Computed values

SnCo4Sc5 (No. 123) by MACE-MPA-0 (machine-learned potential) => VRH shear modulus G 44.92 GPa, E_VRH 116.9 GPa, elastic stiffness constant C11 197.0 GPa, elastic stiffness constant C12 49.19 GPa, elastic stiffness constant C13 65.13 GPa, elastic stiffness constant C33 136.8 GPa
Tl2LaNaI6 (No. 146) by Hartree-Fock => VRH shear modulus G 2.94 GPa, E_VRH 7.82 GPa, elastic stiffness constant C11 13.42 GPa, elastic stiffness constant C12 7.37 GPa
Sc2Sr2O5 (No. 12) by SevenNet-0 (machine-learned potential) => VRH shear modulus G 41.41 GPa, E_VRH 105.3 GPa, Poisson's ratio (Hill) 0.271, polycrystalline longitudinal sound velocity 5.614 km/s, isotropic aggregate V_S 3.146 km/s, θ_D from the mean sound velocity 420.6 K
AlKS2 (No. 15) by PET-OMat-S (machine-learned potential) => VRH shear modulus G 8.98 GPa, E_VRH 22.55 GPa, Poisson's ratio (Hill) 0.256, polycrystalline longitudinal sound velocity 3.758 km/s, isotropic aggregate V_S 2.153 km/s, θ_D from the mean sound velocity 234.8 K
ZnCd4Se2S2Te (No. 5) by Stillinger-Weber (force field) => VRH shear modulus G 30.80 GPa, E_VRH 78.55 GPa, maximum zone-centre phonon frequency ω_max of the modelled cell 410.2 cm-1, mixing enthalpy with respect to Imm2 Cd4ZnS4Te and Imm2 Cd4ZnSe4Te 4.662 meV/atom, Poisson's ratio (Hill) 0.275, polycrystalline longitudinal sound velocity 4.286 km/s
Ga3In3P2As4 (No. 6) by DFT (PBEsol) => VRH shear modulus G 35.01 GPa, E_VRH 89.20 GPa, maximum zone-centre phonon frequency ω_max of the modelled cell 329.5 cm-1, mixing enthalpy with respect to Pm In3PAs2 and Pm Ga3PAs2 21.75 meV/atom, Poisson's ratio (Hill) 0.274, hardness (Vickers, empirical estimate) 5.287 GPa
Cu2SiSe3 (No. 36) by PET-OMAD-S (machine-learned potential) => VRH shear modulus G 29.26 GPa, E_VRH 77.18 GPa, maximum zone-centre phonon frequency ω_max of the modelled cell 416.9 cm-1, Poisson's ratio (Hill) 0.319, polycrystalline longitudinal sound velocity 4.535 km/s, isotropic aggregate V_S 2.338 km/s
Pt5Cr (No. 189) by PET-OMat-S (machine-learned potential) => VRH shear modulus G 51.03 GPa, E_VRH 142.1 GPa, elastic stiffness constant C11 314.3 GPa, elastic stiffness constant C12 199.1 GPa, elastic stiffness constant C13 157.4 GPa, elastic stiffness constant C33 318.5 GPa
LaPSe (No. 62) by PET-OMAD-S (machine-learned potential) => VRH shear modulus G 31.43 GPa, E_VRH 79.98 GPa, Poisson's ratio (Hill) 0.273, polycrystalline longitudinal sound velocity 4.146 km/s, isotropic aggregate V_S 2.318 km/s, θ_D from the mean sound velocity 268.0 K
AuZnAg2Rh2Y6Mg6 (No. 174) by PET-MAD-S 1.6 (machine-learned potential) => VRH shear modulus G 23.97 GPa, E_VRH 63.63 GPa, elastic stiffness constant C11 86.19 GPa, elastic stiffness constant C12 39.23 GPa, elastic stiffness constant C13 56.32 GPa, elastic stiffness constant C33 78.20 GPa
MoNbN (No. 156) by MACE-MPA-0 (machine-learned potential) => VRH shear modulus G 31.66 GPa, E_VRH 91.21 GPa, elastic stiffness constant C11 364.1 GPa, elastic stiffness constant C12 158.7 GPa, elastic stiffness constant C13 220.5 GPa, elastic stiffness constant C33 400.6 GPa
BiSn2Cd2Sb3 (No. 5) by PET-MAD-S 1.6 (machine-learned potential) => VRH shear modulus G 17.94 GPa, E_VRH 46.88 GPa, maximum zone-centre phonon frequency ω_max of the modelled cell 178.5 cm-1, mixing enthalpy with respect to I-42d CdSnBi2 and I-42d CdSnSb2 1.692 meV/atom, Poisson's ratio (Hill) 0.307, polycrystalline longitudinal sound velocity 3.266 km/s
Ca4FeMn2C5 (C2/m) by DFT (r2SCAN) (remark: doubtful) => VRH shear modulus G 31.07 GPa, E_VRH 80.71 GPa, Poisson's ratio (Hill) 0.299, polycrystalline longitudinal sound velocity 5.849 km/s, isotropic aggregate V_S 3.133 km/s, θ_D from the mean sound velocity 406.1 K
InCdGaZr5 (No. 46) by PET-OMat-S (machine-learned potential) => VRH shear modulus G 24.71 GPa, E_VRH 68.30 GPa, maximum zone-centre phonon frequency ω_max of the modelled cell 209.8 cm-1, mixing enthalpy with respect to I4/mcm Zr5GaCd2 and I4/mcm Zr5GaIn2 -0.948 meV/atom, Poisson's ratio (Hill) 0.382, polycrystalline longitudinal sound velocity 4.246 km/s
Cd4Mg2YLa (No. 123) by SevenNet-0 (machine-learned potential) => VRH shear modulus G 12.40 GPa, E_VRH 34.37 GPa, elastic stiffness constant C11 69.80 GPa, elastic stiffness constant C12 36.16 GPa, elastic stiffness constant C13 44.61 GPa, elastic stiffness constant C33 61.68 GPa
CuPt2Mo (No. 123) by PET-OMat-S (machine-learned potential) => VRH shear modulus G 94.23 GPa, E_VRH 245.6 GPa, elastic stiffness constant C11 374.7 GPa, elastic stiffness constant C12 117.5 GPa, elastic stiffness constant C13 158.0 GPa, elastic stiffness constant C33 264.5 GPa
BeCd3SeTe3 (Cm) by PET-OMAD-S (machine-learned potential) => VRH shear modulus G 14.49 GPa, E_VRH 39.26 GPa, maximum zone-centre phonon frequency ω_max of the modelled cell 428.9 cm-1, Poisson's ratio (Hill) 0.355, polycrystalline longitudinal sound velocity 3.357 km/s, isotropic aggregate V_S 1.592 km/s
Cd3HgS4 (No. 38) by Stillinger-Weber (force field) => VRH shear modulus G 36.85 GPa, E_VRH 92.48 GPa, Poisson's ratio (Hill) 0.255, polycrystalline longitudinal sound velocity 4.492 km/s, isotropic aggregate V_S 2.577 km/s, θ_D from the mean sound velocity 291.8 K
Na10AsPO8Te2 (No. 115) by DFT (PBEsol) => VRH shear modulus G 15.37 GPa, E_VRH 39.87 GPa, maximum zone-centre phonon frequency ω_max of the modelled cell 994.8 cm-1, mixing enthalpy with respect to P4/nmm Na5PO4Te and P4/nmm Na5AsO4Te 0.685 meV/atom, Poisson's ratio (Hill) 0.297, polycrystalline longitudinal sound velocity 4.371 km/s
Al6InN7 (No. 44) by DFT (PBEsol) => VRH shear modulus G 106.1 GPa, E_VRH 268.1 GPa, Poisson's ratio (Hill) 0.264, hardness (Vickers, empirical estimate) 16.02 GPa
Ta3Mn3Co3AlGa2 (Imm2) by MACE-MPA-0 (machine-learned potential) => VRH shear modulus G 92.27 GPa, E_VRH 241.2 GPa, maximum zone-centre phonon frequency ω_max of the modelled cell 339.6 cm-1, mixing enthalpy with respect to F-43m TaMnCoGa and F-43m TaMnCoAl 1.455 meV/atom, Poisson's ratio (Hill) 0.307, polycrystalline longitudinal sound velocity 5.494 km/s
Cu2Ba4HgZnO8 (No. 139) by MACE-MPA-0 (machine-learned potential) => VRH shear modulus G 24.31 GPa, E_VRH 64.45 GPa, maximum zone-centre phonon frequency ω_max of the modelled cell 726.3 cm-1, mixing enthalpy with respect to P4/mmm HgBa2CuO4 and P4/mmm ZnBa2CuO4 -1.418 meV/atom, Poisson's ratio (Hill) 0.326, polycrystalline longitudinal sound velocity 3.956 km/s
Ni2LiCo6Zr6 (No. 71) by PET-OMat-S (machine-learned potential) => VRH shear modulus G 31.13 GPa, E_VRH 86.65 GPa, maximum zone-centre phonon frequency ω_max of the modelled cell 517.7 cm-1, mixing enthalpy with respect to Immm Zr2Co2Li and Immm Zr2Co2Ni 2.003 meV/atom, Poisson's ratio (Hill) 0.392, polycrystalline longitudinal sound velocity 4.859 km/s
SnHgCu2S2Se2 (No. 42) by PET-OMat-S (machine-learned potential) => VRH shear modulus G 20.91 GPa, E_VRH 55.82 GPa, Poisson's ratio (Hill) 0.335